Simulation summary

Compound	Space group	System	Method	Remark	Result
plutonium monotelluride	Fm-3m	(110) surface plane, 4.3 Å thin film	r2SCAN	-	near-Fermi-level density of states (DOS, window half-width ≈ 0.2 eV) 1.286 states/eV per atom; spin polarization around the Fermi energy 99.99 %; max. atomic spin moment m_s 5.663 μB
NbRhCoGa	F-43m	(110) surface plane, 8.6 Å thin film	r2SCAN	doubtful: it includes the strain energy of another functional's geometry	surface formation energy 2.2 J m⁻²